DFT results

According to r2SCAN+rVV10, C10H18AuClCuN4O4 in C2221 has a net spin moment of 0.00 μB per atom. At the r2SCAN level, At3FeO9 in P63 shows a net spin moment of 0.00 μB per atom. At the r2SCAN level, AmH8KN4 in C2/c shows a net spin moment of 0.43 μB per atom. According to r2SCAN, AuO6P2 in C2/c has a net spin moment of 0.00 μB per atom. At the r2SCAN+U level, MnBO3 in P21/m shows a net spin moment of 0.00 μB per atom. According to r2SCAN, Np3O12Rb2Rh in P-1 has a net spin moment of 0.00 μB per atom. At the r2SCAN+U level, β-sodium manganese dioxide shows a net spin moment of 0.00 μB per atom. At the r2SCAN level, Co7Fe in R-3m shows a net spin moment of 2.03 μB per atom.